Q: What does PBEsol at r2SCAN's lattice give for a defect pair of Na on the Zn site and a vacant O site in wurtzite ZnO (P6$_{3}$mc, No. 186) (Cs geometry, charge q = -1)?
A: The average Na–O bond length over 3 bonds to the defect Na is 2.179 Å.